Formula, Space group, Functional, Remark, Formation energy from the elements [eV atom⁻¹]
MnFeCo20Pt2, Amm2, GGA-PBEsol, "doubtful: the cells may be in different spin or electronic states, so their differences needn't come from the stated change", 0.0
rhombohedral Ga8NAs4Sb3, "R3m, no. 160", PET-OMat-S (machine-learned potential), -, -0.1
tetragonal Cs2CuH4, "I4/mmm, no. 139", DFT-LDA, doubtful: it includes the strain energy of another functional's geometry, -0.1
CsGeSbBr6, P312, r2SCAN meta-GGA, -, -1.1